* Zn4OsN4 (P-43m): PBEsol average DOS within approximately ±0.2 eV of the Fermi level 0.313 states/eV per atom
* tetragonal GeSi$_{5}$N$_{8}$ (I-4, tetragonal), ε$_{biax}$ = +4.5% in the (100) plane, all other strains zero: optB88-vdW (remark: doubtful) hole effective mass (harmonic mean over directions) 1.462 m₀